Relaxed structures from a DFT study of these cases:
- HfCl4 adsorbed on a full inhibitor layer of CF3C2H4SH (bound by CF3C2H4SH + OH* → C3H4SF3* + H2O; 3.3 per nm²) on amorphous HfO2 with 6.7 OH per nm²
- the reaction O-H* + HfCl4 → O-HfCl3* + HCl at a full inhibitor layer of CF3C2H4SH (bound by CF3C2H4SH + OH* → C3H4SF3* + H2O; 3.3 per nm²) on amorphous HfO2 with 6.7 OH per nm²
- the reaction HfCl4 → HfCl3* + Cl* at a full inhibitor layer of CF3C2H4SH (bound by CF3C2H4SH + OH* → C3H4SF3* + H2O; 3.3 per nm²) on amorphous HfO2 with 6.7 OH per nm²
- the reaction [C3H4F3S]* + HfCl4 → Cl* + [C3H4F3S]HfCl3 at a full inhibitor layer of CF3C2H4SH (bound by CF3C2H4SH + OH* → C3H4SF3* + H2O; 3.3 per nm²) on amorphous HfO2 with 6.7 OH per nm²
- HfCl4 adsorbed on a full inhibitor layer of CF3C2H4SH (bound by CF3C2H4SH + OH* → C3H4SF3* + H2O; 3.3 per nm²), less one molecule per cell, on amorphous HfO2 with 6.7 OH per nm²
- the reaction O-H* + HfCl4 → O-HfCl3* + HCl at a full inhibitor layer of CF3C2H4SH (bound by CF3C2H4SH + OH* → C3H4SF3* + H2O; 3.3 per nm²), less one molecule per cell, on amorphous HfO2 with 6.7 OH per nm²
- the reaction [C3H4F3S]* + HfCl4 → Cl* + [C3H4F3S]HfCl3 at a full inhibitor layer of CF3C2H4SH (bound by CF3C2H4SH + OH* → C3H4SF3* + H2O; 3.3 per nm²), less one molecule per cell, on amorphous HfO2 with 6.7 OH per nm²

They can include metastable forms and reference structures, such as a clean host or a free molecule. Learned potentials proposed many of the starting structures, and made any amorphous part.

A slab (C12Cl4F12H26Hf29O59S4), relaxed in r2SCAN+rVV10 with the first 49 atoms held:
146
Lattice="11.0452 0 0 -0.3012 10.8186 0 0 0 30" pbc="T T F"
H 3.936 6.808 6
O 4.147 7.473 6.655
H 0.503 1.544 7.021
H 2.618 3.776 7.005
O 1.034 0.885 7.479
O 1.971 3.436 7.627
H 6.892 8.544 7.691
O 1.544 9.102 7.87
O 9.528 8.735 8.066
Hf 3.057 7.979 8.209
H 4.377 10.627 8.22
O 2.018 6.307 8.3
O 4.565 9.685 8.312
O 6.901 8.257 8.61
Hf -0.088 9.996 8.559
O 10.165 4.413 8.75
Hf 2.333 1.742 8.914
O 4.261 1.958 8.916
Hf 1.026 4.792 8.981
H 6.879 6.044 8.958
O 9.872 0.572 9.287
O 6.962 5.309 9.578
O 7.571 2.533 9.751
Hf 8.725 8.243 9.782
O 1.72 0.124 9.932
Hf 5.617 9.168 10.042
O 1.548 3.061 10.13
Hf 8.717 4.309 10.109
O 3.958 7.954 10.117
Hf 5.618 2.347 10.356
O 9.403 6.454 10.389
O 10.53 9.066 10.431
O 5.564 0.263 10.567
Hf 8.797 1.012 10.78
O 7.66 9.826 10.836
O 0.983 5.385 10.872
O 5.046 4.194 10.951
O 6.887 7.56 10.973
O 9.74 2.813 11.216
Hf 6.206 5.764 11.69
O 1.466 8.172 11.661
Hf 0.733 10.249 11.7
Hf -0.152 6.857 11.828
Hf 0.517 3.438 11.92
O 7.726 4.499 11.956
O 4.279 2.079 12.061
O 6.846 1.814 12.203
Hf 3.387 7.977 12.179
O 5.192 9.052 12.168
O 9.962 0.188 12.261
O 1.005 1.494 12.353
O 4.18 6.154 12.362
O 10.269 5.036 12.589
O 2.799 10.178 12.595
Hf 5.144 0.323 12.69
Hf 7.383 8.718 12.738
Hf 4.013 3.965 12.796
O 9.393 8.12 12.806
O 2.031 4.16 13.196
O 6.837 6.865 13.407
Hf 7.363 3.182 13.596
O 5.766 4.395 13.595
O 6.673 10.444 13.555
O 0.417 9.886 13.712
O 0.383 6.843 13.905
Hf 10.764 1.065 13.987
O -0.041 3.137 14.203
O 8.823 1.788 14.302
O 3.045 8.054 14.278
O 3.761 2.799 14.532
O 4.41 0.166 14.636
Hf 10.268 5.115 14.565
Hf 2.224 10.083 14.742
O 8.268 4.747 14.792
Hf 10.129 8.606 14.756
O 7.885 8.683 14.935
O 1.556 1.158 15.047
O 6.42 1.907 14.978
Hf 1.899 3.299 15.143
H 4.905 7.367 15.128
Hf 7.875 0.261 15.182
Hf 7.497 6.65 15.269
O 9.558 10.526 15.343
Hf 1.868 6.809 15.395
O 3.314 5.253 15.494
O 9.514 6.813 15.604
O 0.806 5.008 15.82
O 5.48 6.999 15.827
O 0.911 8.591 15.833
Hf 4.618 1.734 15.983
O 5.267 3.673 16.787
H 8.209 3.77 16.827
O 2.835 2.674 16.925
Hf 4.481 5.607 17.023
F 10.531 2.656 17.081
H 6.175 3.56 17.086
S 3.159 10.446 17.191
O 2.765 6.888 17.284
S 6.79 0.872 17.419
H 1.228 0.434 17.581
H 2.913 3.088 17.797
C 8.183 4.171 17.84
H 10.12 5.167 17.758
S 7.216 5.725 17.828
H 2.812 7.678 17.837
C 2.017 0.05 18.23
H 1.018 8.829 18.327
C 10.393 3.159 18.352
C 9.588 4.428 18.362
H 7.673 3.468 18.499
F 0.599 3.355 18.812
Cl 5.063 7.694 18.813
H 5.425 10.088 18.777
H 2.323 0.844 18.911
C 6.282 10.731 18.949
C 1.258 9.648 19.01
F 9.983 10.115 18.992
F 9.843 2.186 19.081
H 7.164 10.116 19.122
H 1.788 5.557 19.305
S 3.996 4.625 19.407
H 9.556 4.788 19.391
H 2.03 9.324 19.713
H 5.724 1.723 19.794
C 0.009 9.918 19.805
C 6.309 0.857 20.113
C 2.549 5.535 20.082
H 2.851 6.558 20.306
Hf 6.159 6.126 20.401
F 0.418 0.198 20.576
H 7.229 1.231 20.562
F 10.758 8.888 20.607
F 3.974 10.633 20.719
Cl 7.955 7.558 20.778
Cl 7.185 4.092 20.987
F -0.144 5.724 21.032
H 1.689 3.828 21.105
C 5.499 0.182 21.189
C 2.033 4.839 21.33
F 5.782 9.884 21.651
C 0.873 5.595 21.924
H 2.808 4.776 22.095
F 5.286 0.997 22.23
Cl 4.895 6.608 22.286
F 1.218 6.84 22.294
F 0.374 4.973 23

A slab (C12Cl4F12H26Hf29O59S4), relaxed in r2SCAN+rVV10 with the first 49 atoms held:
146
Lattice="11.0452 0 0 -0.3012 10.8186 0 0 0 30" pbc="T T F"
H 3.936 6.808 6
O 4.147 7.473 6.655
H 0.503 1.544 7.021
H 2.618 3.776 7.005
O 1.034 0.885 7.479
O 1.971 3.436 7.627
H 6.892 8.544 7.691
O 1.544 9.102 7.87
O 9.528 8.735 8.066
Hf 3.057 7.979 8.209
H 4.377 10.627 8.22
O 2.018 6.307 8.3
O 4.565 9.685 8.312
O 6.901 8.257 8.61
Hf -0.088 9.996 8.559
O 10.165 4.413 8.75
Hf 2.333 1.742 8.914
O 4.261 1.958 8.916
Hf 1.026 4.792 8.981
H 6.879 6.044 8.958
O 9.872 0.572 9.287
O 6.962 5.309 9.578
O 7.571 2.533 9.751
Hf 8.725 8.243 9.782
O 1.72 0.124 9.932
Hf 5.617 9.168 10.042
O 1.548 3.061 10.13
Hf 8.717 4.309 10.109
O 3.958 7.954 10.117
Hf 5.618 2.347 10.356
O 9.403 6.454 10.389
O 10.53 9.066 10.431
O 5.564 0.263 10.567
Hf 8.797 1.012 10.78
O 7.66 9.826 10.836
O 0.983 5.385 10.872
O 5.046 4.194 10.951
O 6.887 7.56 10.973
O 9.74 2.813 11.216
Hf 6.206 5.764 11.69
O 1.466 8.172 11.661
Hf 0.733 10.249 11.7
Hf -0.152 6.857 11.828
Hf 0.517 3.438 11.92
O 7.726 4.499 11.956
O 4.279 2.079 12.061
O 6.846 1.814 12.203
Hf 3.387 7.977 12.179
O 5.192 9.052 12.168
O 9.965 0.187 12.259
O 1.008 1.495 12.352
O 4.179 6.153 12.361
O 10.27 5.035 12.591
O 2.801 10.178 12.595
Hf 5.146 0.323 12.691
Hf 7.381 8.72 12.737
Hf 4.015 3.962 12.798
O 9.393 8.12 12.804
O 2.035 4.155 13.198
O 6.836 6.867 13.408
Hf 7.362 3.183 13.598
O 5.767 4.399 13.596
O 6.67 10.444 13.553
O 0.421 9.887 13.712
O 0.379 6.843 13.904
Hf 10.77 1.066 13.985
O -0.037 3.137 14.209
O 8.83 1.794 14.288
O 3.046 8.053 14.276
O 3.77 2.801 14.547
O 4.414 0.173 14.635
Hf 10.266 5.113 14.568
Hf 2.23 10.085 14.741
O 8.265 4.748 14.798
Hf 10.131 8.605 14.753
O 7.888 8.686 14.935
O 1.56 1.158 15.047
O 6.42 1.914 14.983
Hf 1.902 3.297 15.149
H 4.901 7.366 15.125
Hf 7.891 0.267 15.172
Hf 7.494 6.654 15.27
O 9.568 10.528 15.342
Hf 1.866 6.808 15.387
O 3.312 5.247 15.497
O 9.512 6.814 15.606
O 0.805 5.008 15.822
O 5.474 7 15.825
O 0.911 8.589 15.831
Hf 4.628 1.735 15.996
O 5.262 3.674 16.826
O 2.83 2.668 16.931
H 8.173 3.802 16.854
Hf 4.472 5.613 17.026
F 10.49 2.678 17.095
H 6.143 3.544 17.192
S 3.19 10.428 17.173
O 2.762 6.903 17.27
S 6.876 0.882 17.408
H 1.28 0.441 17.604
H 2.893 3.054 17.815
H 10.098 5.198 17.765
S 7.194 5.765 17.849
H 2.817 7.704 17.805
C 8.158 4.21 17.865
C 2.073 0.041 18.237
H 1.047 8.828 18.328
C 10.37 3.191 18.36
C 9.568 4.462 18.374
H 7.649 3.514 18.531
F 0.582 3.387 18.805
Cl 5.017 7.745 18.809
H 6.063 9.801 18.767
H 2.402 0.823 18.919
H 7.761 10.26 18.885
C 6.741 10.639 18.882
C 1.303 9.641 19.013
F 10.052 10.19 18.978
F 9.826 2.225 19.108
H 1.748 5.668 19.264
S 3.94 4.712 19.43
H 9.547 4.824 19.403
F 4.797 1.671 19.503
H 2.07 9.303 19.714
C 0.058 9.932 19.803
C 2.492 5.65 20.059
C 6.781 0.546 20.191
H 7.331 1.486 20.259
H 2.795 6.674 20.278
C 5.329 0.845 20.443
Hf 6.085 6.178 20.408
F 4.269 10.544 20.428
F 0.493 0.19 20.601
F 10.752 8.898 20.575
Cl 7.836 7.683 20.803
Cl 7.141 4.159 20.999
F 10.845 5.923 20.966
H 6.809 10.724 21.013
H 1.581 3.965 21.074
C 1.942 4.968 21.302
F 5.138 1.436 21.628
C 0.792 5.752 21.879
H 2.705 4.89 22.078
Cl 4.827 6.668 22.3
F 1.167 6.981 22.275
F 0.247 5.134 22.935

A slab (C12F12H26Hf28O59S4), relaxed in r2SCAN+rVV10 with the first 49 atoms held:
141
Lattice="11.0452 0 0 -0.3012 10.8186 0 0 0 30" pbc="T T F"
H 3.936 6.808 6
O 4.147 7.473 6.655
H 0.503 1.544 7.021
H 2.618 3.776 7.005
O 1.034 0.885 7.479
O 1.971 3.436 7.627
H 6.892 8.544 7.691
O 1.544 9.102 7.87
O 9.528 8.735 8.066
Hf 3.057 7.979 8.209
H 4.377 10.627 8.22
O 2.018 6.307 8.3
O 4.565 9.685 8.312
O 6.901 8.257 8.61
Hf -0.088 9.996 8.559
O 10.165 4.413 8.75
Hf 2.333 1.742 8.914
O 4.261 1.958 8.916
Hf 1.026 4.792 8.981
H 6.879 6.044 8.958
O 9.872 0.572 9.287
O 6.962 5.309 9.578
O 7.571 2.533 9.751
Hf 8.725 8.243 9.782
O 1.72 0.124 9.932
Hf 5.617 9.168 10.042
O 1.548 3.061 10.13
Hf 8.717 4.309 10.109
O 3.958 7.954 10.117
Hf 5.618 2.347 10.356
O 9.403 6.454 10.389
O 10.53 9.066 10.431
O 5.564 0.263 10.567
Hf 8.797 1.012 10.78
O 7.66 9.826 10.836
O 0.983 5.385 10.872
O 5.046 4.194 10.951
O 6.887 7.56 10.973
O 9.74 2.813 11.216
Hf 6.206 5.764 11.69
O 1.466 8.172 11.661
Hf 0.733 10.249 11.7
Hf -0.152 6.857 11.828
Hf 0.517 3.438 11.92
O 7.726 4.499 11.956
O 4.279 2.079 12.061
O 6.846 1.814 12.203
Hf 3.387 7.977 12.179
O 5.192 9.052 12.168
O 9.969 0.187 12.258
O 1.007 1.498 12.356
O 4.175 6.15 12.358
O 10.277 5.033 12.604
O 2.802 10.186 12.591
Hf 5.135 0.318 12.684
Hf 7.376 8.716 12.735
Hf 4.019 3.962 12.8
O 9.394 8.114 12.798
O 2.038 4.138 13.188
O 6.815 6.873 13.398
O 6.661 10.446 13.547
Hf 7.371 3.183 13.605
O 5.77 4.395 13.612
O 0.425 9.888 13.708
O 0.4 6.844 13.903
Hf 10.775 1.071 13.989
O -0.026 3.141 14.243
O 8.835 1.793 14.279
O 3.042 8.067 14.265
O 3.786 2.78 14.537
O 4.414 0.158 14.644
Hf 10.28 5.116 14.584
Hf 10.132 8.607 14.739
Hf 2.223 10.088 14.735
O 8.278 4.741 14.817
O 7.901 8.7 14.916
O 6.45 1.92 15.037
O 1.571 1.154 15.051
Hf 7.889 0.255 15.158
Hf 1.922 3.313 15.151
H 4.901 7.549 15.194
Hf 7.507 6.66 15.264
O 9.576 10.531 15.335
O 3.297 5.212 15.441
Hf 1.889 6.824 15.402
O 9.523 6.824 15.601
O 0.821 5.033 15.847
O 5.485 7.105 15.836
O 0.911 8.589 15.83
Hf 4.619 1.714 15.998
O 2.844 2.651 16.927
O 5.306 3.614 16.853
Hf 4.522 5.562 16.923
H 6.25 3.538 17.025
F 10.274 2.88 17.235
H 7.991 3.856 17.179
O 3.033 7.111 17.16
S 3.114 10.406 17.219
S 6.77 0.61 17.406
H 1.247 0.551 17.522
H 3.155 8.032 17.458
H 2.932 3.188 17.744
H 9.924 5.416 17.739
S 7.072 6.008 17.754
C 7.999 4.469 18.086
H 0.85 8.867 18.117
C 1.943 0.055 18.199
H 5.566 9.422 18.375
H 7.338 9.454 18.432
C 10.243 3.463 18.471
C 9.45 4.743 18.458
F 9.835 10.419 18.462
C 6.436 10.042 18.597
F 0.477 3.665 18.829
H 2.271 0.778 18.946
H 7.485 3.935 18.887
C 1.001 9.657 18.855
S 3.723 4.754 19.156
H 1.662 6.008 19.183
F 9.73 2.549 19.308
H 9.529 5.199 19.445
C 10.692 9.983 19.421
H 1.615 9.271 19.672
F 4.947 1.283 19.792
C 2.511 5.923 19.861
H 2.976 6.905 19.949
F 10.112 8.903 19.983
C 6.416 10.518 20.044
H 7.464 0.478 20.211
F 11.039 0.125 20.362
F 4.116 10.096 20.419
C 5.383 0.224 20.506
H 6.658 9.68 20.703
F -0.135 6.292 21.066
H 1.652 4.418 21.159
C 2.063 5.427 21.228
F 5.434 0.613 21.791
C 0.996 6.307 21.816
H 2.9 5.399 21.928
F 1.381 7.598 21.898
F 0.647 5.917 23.053

A slab (C12F12H26Hf28O59S4), relaxed in r2SCAN+rVV10 with the first 49 atoms held:
141
Lattice="11.0452 0 0 -0.3012 10.8186 0 0 0 30" pbc="T T F"
H 3.936 6.808 6
O 4.147 7.473 6.655
H 0.503 1.544 7.021
H 2.618 3.776 7.005
O 1.034 0.885 7.479
O 1.971 3.436 7.627
H 6.892 8.544 7.691
O 1.544 9.102 7.87
O 9.528 8.735 8.066
Hf 3.057 7.979 8.209
H 4.377 10.627 8.22
O 2.018 6.307 8.3
O 4.565 9.685 8.312
O 6.901 8.257 8.61
Hf -0.088 9.996 8.559
O 10.165 4.413 8.75
Hf 2.333 1.742 8.914
O 4.261 1.958 8.916
Hf 1.026 4.792 8.981
H 6.879 6.044 8.958
O 9.872 0.572 9.287
O 6.962 5.309 9.578
O 7.571 2.533 9.751
Hf 8.725 8.243 9.782
O 1.72 0.124 9.932
Hf 5.617 9.168 10.042
O 1.548 3.061 10.13
Hf 8.717 4.309 10.109
O 3.958 7.954 10.117
Hf 5.618 2.347 10.356
O 9.403 6.454 10.389
O 10.53 9.066 10.431
O 5.564 0.263 10.567
Hf 8.797 1.012 10.78
O 7.66 9.826 10.836
O 0.983 5.385 10.872
O 5.046 4.194 10.951
O 6.887 7.56 10.973
O 9.74 2.813 11.216
Hf 6.206 5.764 11.69
O 1.466 8.172 11.661
Hf 0.733 10.249 11.7
Hf -0.152 6.857 11.828
Hf 0.517 3.438 11.92
O 7.726 4.499 11.956
O 4.279 2.079 12.061
O 6.846 1.814 12.203
Hf 3.387 7.977 12.179
O 5.192 9.052 12.168
O 9.97 0.186 12.257
O 1.008 1.497 12.353
O 4.175 6.15 12.357
O 10.276 5.033 12.604
O 2.802 10.185 12.593
Hf 5.134 0.317 12.681
Hf 7.375 8.715 12.739
Hf 4.02 3.962 12.799
O 9.393 8.113 12.8
O 2.04 4.141 13.187
O 6.813 6.871 13.401
O 6.659 10.449 13.549
Hf 7.375 3.187 13.599
O 5.77 4.396 13.612
O 0.425 9.885 13.708
O 0.401 6.843 13.904
Hf 10.775 1.071 13.986
O -0.023 3.14 14.236
O 8.836 1.8 14.274
O 3.043 8.066 14.267
O 3.785 2.774 14.532
O 4.419 0.154 14.647
Hf 10.281 5.116 14.584
Hf 10.129 8.607 14.742
Hf 2.225 10.083 14.734
O 8.28 4.74 14.814
O 7.897 8.697 14.919
O 1.572 1.15 15.045
O 6.456 1.94 15.052
Hf 1.922 3.309 15.147
Hf 7.884 0.267 15.156
H 4.901 7.544 15.212
Hf 7.506 6.656 15.269
O 9.571 10.533 15.328
O 3.303 5.212 15.447
Hf 1.891 6.821 15.404
O 9.523 6.823 15.601
O 0.823 5.029 15.847
O 0.912 8.588 15.829
O 5.485 7.099 15.853
Hf 4.614 1.711 15.994
H 6.262 3.57 16.849
O 2.842 2.64 16.919
O 5.3 3.598 16.858
Hf 4.515 5.552 16.942
H 7.989 3.805 17.126
F 10.257 2.821 17.156
O 3.027 7.1 17.166
S 3.092 10.413 17.235
H 1.16 0.445 17.443
S 6.765 0.538 17.418
H 3.152 8.006 17.5
H 2.927 3.19 17.732
S 7.079 5.954 17.745
H 9.934 5.33 17.76
H 5.726 9.097 17.755
C 7.988 4.397 18.047
H 0.907 8.788 18.124
C 1.868 0.021 18.157
C 6.36 9.775 18.325
C 10.205 3.344 18.422
C 9.438 4.64 18.448
H 7.366 9.358 18.384
F 9.797 10.23 18.378
F 0.435 3.497 18.817
H 7.457 3.848 18.825
C 0.99 9.607 18.841
H 2.123 0.797 18.879
S 3.646 4.702 19.138
F 9.653 2.402 19.197
H 1.466 5.729 19.151
C 10.648 9.852 19.367
H 9.51 5.058 19.452
H 4.817 10.5 19.647
F 4.768 7.87 19.716
H 1.608 9.281 19.68
C 5.787 10.003 19.713
C 2.345 5.804 19.79
H 2.706 6.828 19.761
F 10.122 8.744 19.919
F 10.912 0.003 20.3
H 6.451 10.62 20.321
C 5.574 8.701 20.434
F 6.718 8.036 20.651
F 10.812 6.153 21.133
C 2.014 5.408 21.221
H 1.666 4.375 21.274
F 4.975 8.879 21.624
C 0.936 6.278 21.805
F 1.263 7.588 21.769
H 2.894 5.501 21.859
F 0.683 5.97 23.088

A slab (C12F12H26Hf28O59S4), relaxed in r2SCAN+rVV10 with the first 49 atoms held:
141
Lattice="11.0452 0 0 -0.3012 10.8186 0 0 0 30" pbc="T T F"
H 3.936 6.808 6
O 4.147 7.473 6.655
H 0.503 1.544 7.021
H 2.618 3.776 7.005
O 1.034 0.885 7.479
O 1.971 3.436 7.627
H 6.892 8.544 7.691
O 1.544 9.102 7.87
O 9.528 8.735 8.066
Hf 3.057 7.979 8.209
H 4.377 10.627 8.22
O 2.018 6.307 8.3
O 4.565 9.685 8.312
O 6.901 8.257 8.61
Hf -0.088 9.996 8.559
O 10.165 4.413 8.75
Hf 2.333 1.742 8.914
O 4.261 1.958 8.916
Hf 1.026 4.792 8.981
H 6.879 6.044 8.958
O 9.872 0.572 9.287
O 6.962 5.309 9.578
O 7.571 2.533 9.751
Hf 8.725 8.243 9.782
O 1.72 0.124 9.932
Hf 5.617 9.168 10.042
O 1.548 3.061 10.13
Hf 8.717 4.309 10.109
O 3.958 7.954 10.117
Hf 5.618 2.347 10.356
O 9.403 6.454 10.389
O 10.53 9.066 10.431
O 5.564 0.263 10.567
Hf 8.797 1.012 10.78
O 7.66 9.826 10.836
O 0.983 5.385 10.872
O 5.046 4.194 10.951
O 6.887 7.56 10.973
O 9.74 2.813 11.216
Hf 6.206 5.764 11.69
O 1.466 8.172 11.661
Hf 0.733 10.249 11.7
Hf -0.152 6.857 11.828
Hf 0.517 3.438 11.92
O 7.726 4.499 11.956
O 4.279 2.079 12.061
O 6.846 1.814 12.203
Hf 3.387 7.977 12.179
O 5.192 9.052 12.168
O 9.971 0.188 12.256
O 1.006 1.5 12.356
O 4.176 6.15 12.359
O 10.281 5.032 12.608
O 2.804 10.183 12.593
Hf 5.132 0.315 12.681
Hf 7.377 8.715 12.738
Hf 4.021 3.961 12.799
O 9.395 8.113 12.801
O 2.038 4.135 13.188
O 6.814 6.875 13.394
O 6.659 10.451 13.549
Hf 7.378 3.185 13.597
O 5.773 4.391 13.609
O 0.425 9.886 13.709
O 0.398 6.849 13.908
Hf 10.774 1.071 13.99
O 8.835 1.797 14.28
O -0.029 3.14 14.266
O 3.043 8.057 14.266
O 3.793 2.779 14.533
O 4.417 0.163 14.646
Hf 10.284 5.127 14.59
Hf 10.129 8.607 14.748
Hf 2.224 10.086 14.737
O 8.278 4.741 14.819
O 7.896 8.699 14.913
O 1.574 1.151 15.045
O 6.466 1.939 15.061
Hf 1.93 3.315 15.148
H 4.866 7.404 15.096
Hf 7.881 0.258 15.16
Hf 7.504 6.659 15.268
O 9.571 10.534 15.328
Hf 1.886 6.827 15.414
O 3.291 5.205 15.456
O 9.521 6.824 15.613
O 0.827 5.034 15.839
O 5.449 7.02 15.777
O 0.914 8.593 15.832
Hf 4.62 1.711 15.998
H 6.307 3.624 16.739
O 5.349 3.611 16.849
O 2.86 2.644 16.92
H 8.436 3.787 16.98
Hf 4.499 5.533 16.956
O 3.014 7.076 17.19
S 3.065 10.409 17.234
H 1.08 0.321 17.373
S 6.713 0.487 17.407
H 3.138 7.969 17.557
H 2.965 3.189 17.74
S 6.99 6.213 17.761
H 5.609 9.073 17.769
F 9.833 1.919 17.919
C 8.394 3.781 18.074
C 1.503 10.797 18.113
F 10.763 3.845 18.24
H 1.008 8.697 18.207
F 9.768 9.837 18.222
C 6.26 9.74 18.332
H 7.568 3.139 18.385
H 7.252 9.293 18.393
C 9.664 3.11 18.535
H 9.175 5.75 18.505
C 8.244 5.196 18.617
H 2.003 0.805 18.794
C 0.988 9.571 18.859
H 1.501 5.73 18.95
S 3.644 4.631 19.149
C 10.601 9.731 19.291
H 4.762 10.572 19.644
H 7.98 5.19 19.673
F 4.494 7.968 19.744
C 5.694 10.008 19.716
C 2.217 5.592 19.761
H 1.584 9.358 19.75
F 9.684 2.889 19.859
F 10.703 0.01 20.045
F 10.175 8.673 20.002
H 2.573 6.57 20.082
H 6.396 10.578 20.328
C 5.379 8.73 20.444
H 1.197 3.877 20.605
F 10.491 5.836 20.593
F 6.466 7.969 20.651
C 1.576 4.85 20.924
C 0.42 5.614 21.508
F 4.817 8.966 21.641
H 2.297 4.686 21.726
F 0.792 6.823 21.974
F 10.896 4.951 22.529

A slab (C12Cl4F12H26Hf29O59S4), relaxed in r2SCAN+rVV10 with the first 49 atoms held:
146
Lattice="11.0452 0 0 -0.3012 10.8186 0 0 0 30" pbc="T T F"
H 3.936 6.808 6
O 4.147 7.473 6.655
H 0.503 1.544 7.021
H 2.618 3.776 7.005
O 1.034 0.885 7.479
O 1.971 3.436 7.627
H 6.892 8.544 7.691
O 1.544 9.102 7.87
O 9.528 8.735 8.066
Hf 3.057 7.979 8.209
H 4.377 10.627 8.22
O 2.018 6.307 8.3
O 4.565 9.685 8.312
O 6.901 8.257 8.61
Hf -0.088 9.996 8.559
O 10.165 4.413 8.75
Hf 2.333 1.742 8.914
O 4.261 1.958 8.916
Hf 1.026 4.792 8.981
H 6.879 6.044 8.958
O 9.872 0.572 9.287
O 6.962 5.309 9.578
O 7.571 2.533 9.751
Hf 8.725 8.243 9.782
O 1.72 0.124 9.932
Hf 5.617 9.168 10.042
O 1.548 3.061 10.13
Hf 8.717 4.309 10.109
O 3.958 7.954 10.117
Hf 5.618 2.347 10.356
O 9.403 6.454 10.389
O 10.53 9.066 10.431
O 5.564 0.263 10.567
Hf 8.797 1.012 10.78
O 7.66 9.826 10.836
O 0.983 5.385 10.872
O 5.046 4.194 10.951
O 6.887 7.56 10.973
O 9.74 2.813 11.216
Hf 6.206 5.764 11.69
O 1.466 8.172 11.661
Hf 0.733 10.249 11.7
Hf -0.152 6.857 11.828
Hf 0.517 3.438 11.92
O 7.726 4.499 11.956
O 4.279 2.079 12.061
O 6.846 1.814 12.203
Hf 3.387 7.977 12.179
O 5.192 9.052 12.168
O 9.975 0.192 12.252
O 1.007 1.495 12.347
O 4.211 6.154 12.403
O 10.273 5.057 12.629
O 2.809 10.202 12.565
Hf 5.163 0.305 12.665
Hf 7.392 8.694 12.746
Hf 4.043 3.947 12.812
O 9.411 8.132 12.817
O 2.064 4.072 13.147
O 6.861 6.848 13.408
O 6.701 10.437 13.527
Hf 7.43 3.175 13.579
O 5.797 4.324 13.606
O 0.434 9.912 13.713
O 0.386 6.839 13.929
Hf 10.781 1.08 13.983
O -0.027 3.175 14.166
O 2.99 8.125 14.222
O 8.851 1.762 14.27
O 4.46 0.122 14.615
Hf 10.248 5.116 14.627
O 3.83 2.809 14.686
H 4.961 6.376 14.677
Hf 2.239 10.112 14.723
O 8.268 4.743 14.825
Hf 10.136 8.602 14.771
O 7.875 8.691 14.948
O 1.603 1.215 15.036
O 6.51 1.845 14.993
Hf 1.901 3.316 15.097
Hf 7.92 0.189 15.166
O 3.168 5.277 15.171
Hf 7.48 6.625 15.325
O 9.598 10.519 15.327
Hf 1.881 6.907 15.368
O 5.406 6.369 15.539
O 9.513 6.824 15.631
O 0.931 8.666 15.833
Hf 4.802 1.635 15.952
O 0.771 5.063 15.973
Hf 4.24 5.194 16.867
O 5.308 3.428 17.019
O 2.612 3.561 17.063
O 3.089 7.01 17.065
Cl 10.47 2.757 17.168
S 3.064 10.578 17.214
H 1.044 0.363 17.264
S 6.767 0.525 17.43
H 6.025 3.368 17.663
H 3.111 7.718 17.716
S 6.594 6.379 17.798
C 1.792 0.198 18.037
Hf 1.097 4.325 18.113
F 9.915 9.692 18.14
H 5.807 9.161 18.238
H 8.593 4.287 18.49
H 1.238 8.926 18.518
H 1.94 1.13 18.581
Cl 0.115 6.45 18.591
C 6.055 10.109 18.714
C 1.07 9.9 18.98
H 8.458 6.846 19.165
H 5.156 10.507 19.185
S 3.375 5.047 19.314
C 7.661 6.108 19.261
C 10.642 9.956 19.265
C 8.3 4.737 19.441
H 7.932 9.249 19.36
F 6.326 3.406 19.514
F 10.539 0.34 19.704
H 2.328 7.164 19.716
C 7.182 9.95 19.721
H 4.104 7.279 19.813
H 7.98 0.082 19.921
H 1.611 9.947 19.926
H 9.211 4.854 20.033
H 7.069 6.377 20.133
C 3.232 6.689 20.097
Cl 0.647 3.239 20.201
C 7.462 3.742 20.19
F 10.267 9.048 20.183
F 8.131 2.597 20.399
H 2.749 2.273 20.645
Cl 3.761 1.475 20.774
F 5.962 8.288 20.898
C 6.674 9.442 21.042
F 7.061 4.204 21.383
C 3.144 6.558 21.612
F 5.856 10.322 21.641
F 3.312 8.915 21.837
H 2.456 5.758 21.895
F 1.33 8.048 21.871
F 7.676 9.173 21.889
H 4.118 6.34 22.05
C 2.615 7.828 22.229
F 2.656 7.784 23.568
